First-principles data

According to r2SCAN-D4/SMD//B3LYP-D4, H₃PO₄ cleavage of the Si-O bond of Si(OH)₃-OSi(CH₃)₃, a cluster model of a silylated oxide or low-k film, in water (associative alternative to the lowest reaction path identified, at 1 M etchant with 3 more explicit waters) (remark: this method missed its lab check) has a Gibbs free energy barrier at 25 °C (largest rise from the reactants or any preceding minimum) of 69.4 kJ mol⁻¹.

At the LAK on r2SCAN geometries level, an O atom (bonded to 2 Ga and 1 Zn at 1.84 to 1.94 Å) in gallium zinc oxide (amorphous, 1 Ga per 1 Zn) (defect-free, melt-quenched sample 7) (remark: such values missed their lab check; a learned potential made the glass) shows a nuclear quadrupole coupling constant C_Q of ¹⁷O of 3.71 MHz.

According to r2SCAN, sulfur replacing antimony in AlSb (aluminum antimonide) (net charge +1 e) has an off-center displacement of S of 0.01 Å.

At the r2SCAN ΔSCF on r2SCAN+rVV10 geometries level, a surface Ir atom (bonded to 9 Ir, and to N of the adsorbate; 0.1 Å above the adsorbate-free surface's top heavy atom; one of 3 alike) beside the adsorbed product of the step Ti(NMe2)3* → Ti(NMe2)2* + NMe2* (earlier: Ti(NMe2)4 dissociates at its bond to NMe2) on bare Ir(111) (coverage 0.98 per nm²) (remark: its lab check passed, but had no case like this; the product may have lower forms) shows a BE(Ir 4f7/2) relative to the Fermi edge with single-line experimental calibration of 60.71 eV, an E_B(Ir 4f7/2) − E_B(substrate Ir 4f7/2) of -0.10 eV, an Ir 4f7/2 XPS shift due to initial-state effects, measured from the substrate's own peak of -0.20 eV and an Ir 4f7/2 core-level shift from the substrate line (final-state part only) of 0.10 eV.